MACE-MPA-0 (machine-learned potential) predicts that strontium metatantalate (P4/mmm, no. 123) (remark: without LO-TO splitting) has a highest zone-center phonon frequency of 905 cm-1.
PBEsol gives wurtzite magnesium telluride (P6<sub>3</sub>mc, no. 186) (+0.75% isotropic strain within the (0001) plane) (remark: without LO-TO splitting) a highest zone-center phonon frequency of 257 cm-1.
HSE06+D3(BJ) gives HInSe (P1, no. 1) (remark: doubtful: the differences between the cells may be largely numerical noise or rounding; without LO-TO splitting) a highest zone-center phonon frequency of 4281 cm-1.
r²SCAN gives Heusler Co<sub>2</sub>MnSi (Fm-3m, no. 225) (+0.5% isotropic strain within the (001) plane) (remark: without LO-TO splitting) a highest zone-center phonon frequency of 325 cm-1.